Simulation summary

## AgCu2AsSe4 (Pmn21)
HSE06 hybrid DFT results
calculated band gap: 0.40 eV